Computed values

r2SCAN+rVV10 predicts that SnZnCu2TeSe3(0 0 1) surface (Cm) has a surface energy of 0.5 J/m². DFT-r2SCAN predicts that AlLa3Br3(1 1 0) surface (I4132) (remark: on (110), with the saddle 0.14 eV below the gas) has a barrier to splitting gaseous H2 in r2SCAN of 0 eV.